Task: estimate the HSE06 result for ZnTe [P63mc] (at 2 GPa).
Answer: change in volume -3.794 %

Q: What does r²SCAN give for Sn3Ge2Si3 [P3m1] (under an applied pressure of 0.5 GPa)?
A: The change in volume is -0.810 %.

Task: estimate the r²SCAN result for Ca3PbS4 [P4/mmm] (under an applied pressure of 4 GPa).
Answer: change in volume -5.697 %

Q: What does HSE06 give for InAl5AsSb5 [P3m1] (at 6 GPa)?
A: The change in volume is -8.403 %.

Task: estimate the r²SCAN result for LaAg2Al2 [I4/mmm] (under an applied pressure of 6 GPa).
Answer: change in volume -6.268 %

Task: estimate the r²SCAN result for ScPtPd2 [P4/mmm] (at 10 GPa).
Answer: change in volume -4.845 %

Q: What does r²SCAN give for Te [P3121] (under an applied pressure of 2 GPa)?
A: The change in volume is -9.354 %.

Task: estimate the r2SCAN+D3(BJ) result for GeSiC2 [P-6m2] (under an applied pressure of 1.5 GPa).
Answer: change in volume -4.519 %